- bare TiN(100), surface Ti atom (bonded to 5 N, and to F of the adsorbate; 0.1 Å above the adsorbate-free surface's top heavy atom; one of 2 alike) beside reacted XeF2 (split into Xe (on Ti) and 2 × F (on Ti)), coverage 0.86 per nm²: r2SCAN on r2SCAN+rVV10 geometries (remark: other products may be lower) initial-state Bader charge of Ti (no core hole) 2.04 e, QTAIM charge of Ti in the presence of the core hole, including the hole's charge 1.68 e